Computed values

FeSi-type RuSi [P213], Ge substituting for Si, 1 in 16 by revTPSS (remark: doubtful: it includes the strain energy of another functional's geometry) -> ΔE$_{sub}$ 0.78 eV
GaIn$_5$AsN$_5$ [Cm] by PBE -> alloy formation enthalpy from the Cm parent compounds In$_5$GaAs$_6$ and In$_5$GaN$_6$ 111.4 meV atom⁻¹
spinel Rh$_2$MgO$_4$, Cu on the Mg site, substitution level 1/8 by SevenNet-0 (machine-learned potential) -> ΔE$_{sub}$ 4.02 eV
Ge$_2$Si$_2$N$_4$SO [Cm] by MACE-MPA-0 (machine-learned potential) -> compression modulus 122 GPa
2H-SiC [P63mc], As substituting for C, 1 in 24 by SCAN (remark: doubtful: it includes the strain energy of another functional's geometry) -> ΔE$_{sub}$ 4.85 eV
In2Al2P3As [Pm], neutral P-on-As antisite, 32-atom cell by PBE -> calculated widest gap in the density of states around E$_F$ 1.147 eV, calculated HOMO-LUMO energy gap ΔE$_{HL}$ 1.147 eV
ordered MnSe$_{0.5}$Te$_{0.5}$ [P4mm], two-dimensional structure, N = 3 layers by rev-vdW-DF2 -> DOS within ~0.2 eV of E$_F$ 0.664 states/eV per atom, spin polarization near the Fermi level 45.20 %, maximum site-projected spin moment 1.573 μB
wurtzite gallium arsenide, (10$\bar{1}$0) surface plane, 10.5-Å-thick slab by PBEsol -> electron affinity (EA) 4.08 eV; vs measured: GaAs (F-43m): electron affinity = 4.07 eV (300 K)
In$_2$Au [Fm$\bar{3}$m] by r²SCAN -> cell parameter a 6.572 Å, density ρ 9.982 g/cm^3, avg. NN distance r$_{NN}$ 2.846 Å, smallest interatomic separation 2.846 Å; vs measured: a = 6.5 Å (C1 (fluorite or antifluorite type)), density = 10.3 g/cm³
GeSi2N4 [P21/m], (010) surface, 4.4 Å film by HSE06@PBE -> VBM depth below vacuum 6.74 eV
α-quartz SiO2 [P3121], (0001) surface, 12.9 Å film by PBE0@PBE -> calculated energy gap 6.35 eV; vs measured: bulk SiO2 (quartz, P3121): band gap = 9.0 eV (approximate)
ordered CdTe$_{0.5}$Se$_{0.5}$ [C222], neutral Cd-on-Te antisite, -3.6% biaxial strain in the (110) plane (cubic {100}), 32-atom supercell, referenced to the pure elements by PET-MAD-S 1.6 (machine-learned potential) -> formation energy E$_f$ 2.68 eV
TaMoS$_4$ [P$\bar{6}$m2], neutral interstitial Cu, supercell size: 24 atoms by rev-vdW-DF2 -> DOS within ~0.4 eV of E$_F$ 0.258 states/eV per atom
Sn$_8$AuPt, film, in (010) orientation,, ~12 Å thick, indexed on the ordered crystal's axes, outermost Sn replaced by Ge by r²SCAN+rVV10+SOC -> vacuum work function 4.46 eV
Bi$_2$NiPdY$_2$ [R3m], Co on the Ni site, substitution level 1/4 by r²SCAN -> cell parameter a 4.641 Å, cell length c 22.83 Å, mean distance between the dopant and its 8 nearest neighbours 2.794 Å, ΔV$_{atom}$/V$_{atom}$ -0.110 %
In$_4$Te$_2$SeS [Cm], two-dimensional structure, N = 2 layers by PBEsol+D3 (remark: doubtful) -> electron affinity (EA) 4.42 eV